{"compound": "W4S7Se", "space_group": "P3m1", "system": "at 1 GPa", "method": "TASK", "computed min. direct gap [eV]": 1.554}
{"compound": "MoSe2 (molybdenum selenide)", "system": "freestanding sheet, strained +1% along both in-plane axes", "method": "GFN1-xTB (tight binding)", "computed E_gap [eV]": 1.16}